Simulation summary

Q: What does rev-vdW-DF2//r2SCAN+rVV10 give for the reaction Ge-H* + MoO2Cl2 → Ge-(MoO2Cl2·H)* on Si0.5Ge0.5(100), with OH on each dimer's Si and H on its Ge, on alternate sides of the row (1.22 nm² cell) (remark: r2SCAN+rVV10 missed its lab check on barriers; a lower, reacted state exists; one random arrangement of the alloy)?
A: The E<sub>a</sub> from the adsorbed state is 0.66 eV.

Q: What does r2SCAN+rVV10 give for the reaction SiMe3(NMe2) → SiMe3* + NMe2* (SiMe3(NMe2) = (dimethylamino)trimethylsilane) on bare TaN(100) (cubic, distorted) (1.54 nm² surface unit cell) (remark: this method missed its lab check on barriers; a structure isn't fully relaxed; the ideal slab's distortion is peculiar to this cell; the saddle may be that of another motion)?
A: The E<sub>a</sub> from the adsorbed state is 0.38 eV and the E<sub>TS</sub> − E(separated reactants) is -1.06 eV.

Q: What does rev-vdW-DF2//r2SCAN+rVV10 give for the reaction C8H11O2Si* + H* → C6H6 + C2H6O2Si* at a full inhibitor layer of trimethoxy(phenyl)silane (bound by SiPh(OMe)3 + H* → SiC8H11O2* + CH4O; 2.5 per nm²) on amorphous HfO<sub>2</sub> with 6.7 OH/nm² (1.19 nm² surface unit cell) (remark: r2SCAN+rVV10 missed its lab check on layers' densities and losses; one patch of a glass that a learned potential made; other bonds change too)?
A: The activation energy is 1.78 eV, the ΔE<sub>rxn</sub> (adsorbed products) is -0.36 eV, the reaction energy with products at infinite separation is -0.11 eV and the desorption energy of the gaseous by-product is 0.25 eV.

Q: What does rev-vdW-DF2//r2SCAN+rVV10 give for the reaction MoH2(C5H5)* + H2 → MoH3(C5H5)* + H* (with that H on an atom that held the fragment) on amorphous WO3 with 4.1 OH per nm² (a model of tungsten's native oxide), carrying the product of O-H* + MoCp2H2 → O-MoH2(C5H5)* + CpH (1.46 nm² cell) (remark: not checked against measurements; a higher saddle may lie on the way; an unconfirmed saddle; one patch of a glass that a learned potential made)?
A: The E<sub>a</sub> from the adsorbed state is 0.88 eV and the E<sub>TS</sub> − E(separated reactants) is 0.78 eV.